DFT results

We ran r2SCAN on SiP2S6 (R3) and found that its powder d<sub>eff</sub> is 11.2 pm/V, its maximum SHG coefficient d for parallel pump and harmonic polarizations is 15.9 pm/V and its Miller δ is 0.068 pm/V. We ran r2SCAN on Y<sub>6</sub>BaSi<sub>3</sub>B<sub>6</sub>O<sub>24</sub>F<sub>2</sub> (P3m1) and found that its powder d<sub>eff</sub> is 2.02 pm/V, its maximum SHG coefficient d for parallel pump and harmonic polarizations is 3.58 pm/V and its Miller δ is 0.192 pm/V. We ran r2SCAN on AlAg<sub>2</sub>BSe<sub>4</sub> (I-4) and found that its powder d<sub>eff</sub> is 14.1 pm/V, its maximum SHG coefficient d for parallel pump and harmonic polarizations is 19.3 pm/V and its Miller δ is 0.065 pm/V. When Ba(OH)<sub>2</sub>·H<sub>2</sub>O (Pmc2<sub>1</sub>) is calculated with r2SCAN, the powder d<sub>eff</sub> is 0.61 pm/V, the maximum SHG coefficient d for parallel pump and harmonic polarizations is 0.96 pm/V and the Miller δ is 0.117 pm/V. When chalcopyrite silver thioaluminate is calculated with r2SCAN, the powder d<sub>eff</sub> is 2.96 pm/V, the maximum SHG coefficient d for parallel pump and harmonic polarizations is 4.05 pm/V and the Miller δ is 0.038 pm/V. We ran r2SCAN on KGeON (Pca2<sub>1</sub>) and found that its powder d<sub>eff</sub> is 1.29 pm/V, its maximum SHG coefficient d for parallel pump and harmonic polarizations is 2.94 pm/V and its Miller δ is 0.099 pm/V. We ran r2SCAN on SnSiSe<sub>4</sub> (P-42c) and found that its powder d<sub>eff</sub> is 20.4 pm/V, its maximum SHG coefficient d for parallel pump and harmonic polarizations is 27.9 pm/V and its Miller δ is 0.099 pm/V. When zinc monosulfide (ZnS) (P3m1) is calculated with r2SCAN, the powder d<sub>eff</sub> is 6.94 pm/V, the maximum SHG coefficient d for parallel pump and harmonic polarizations is 11.5 pm/V and the Miller δ is 0.080 pm/V. We ran r2SCAN on calcium lanthanum sulphide (CaLa<sub>2</sub>S<sub>4</sub>) (I-42d) and found that its powder d<sub>eff</sub> is 4.35 pm/V, its maximum SHG coefficient d for parallel pump and harmonic polarizations is 5.94 pm/V and its Miller δ is 0.024 pm/V. We ran r2SCAN on HfYF<sub>7</sub> (P2<sub>1</sub>) and found that its powder d<sub>eff</sub> is 0.03 pm/V, its maximum SHG coefficient d for parallel pump and harmonic polarizations is 0.06 pm/V and its Miller δ is 0.020 pm/V. We ran r2SCAN on Al<sub>2</sub>ZnSeS<sub>3</sub> (P1) and found that its powder d<sub>eff</sub> is 7.17 pm/V, its maximum SHG coefficient d for parallel pump and harmonic polarizations is 10.8 pm/V and its Miller δ is 0.115 pm/V. We ran r2SCAN on AlGaMgS<sub>4</sub> (I-4) and found that its powder d<sub>eff</sub> is 6.66 pm/V, its maximum SHG coefficient d for parallel pump and harmonic polarizations is 9.09 pm/V and its Miller δ is 0.153 pm/V. When lead zirconate titanate 50/50 (Pb<sub>2</sub>ZrTiO<sub>6</sub>) (Cm) is calculated with r2SCAN, the powder d<sub>eff</sub> is 7.88 pm/V, the maximum SHG coefficient d for parallel pump and harmonic polarizations is 13.5 pm/V and the Miller δ is 0.072 pm/V. When CdBeGe<sub>2</sub>P<sub>4</sub> (I-4) is calculated with r2SCAN, the powder d<sub>eff</sub> is 60.1 pm/V, the maximum SHG coefficient d for parallel pump and harmonic polarizations is 82.1 pm/V and the Miller δ is 0.073 pm/V. When AlGaAg<sub>2</sub>Te<sub>4</sub> (I-4) is calculated with r2SCAN, the powder d<sub>eff</sub> is 82.4 pm/V, the maximum SHG coefficient d for parallel pump and harmonic polarizations is 113 pm/V and the Miller δ is 0.181 pm/V. As measured, Bi12SiO20 (I23) has a refractive index of 2.6 (at 515 nm). We ran r2SCAN on Bi12SiO20 (I23) and found that its powder d<sub>eff</sub> is 1.04 pm/V, its maximum SHG coefficient d for parallel pump and harmonic polarizations is 1.42 pm/V, its refractive index (RI) is 2.288 and its Miller δ is 0.014 pm/V.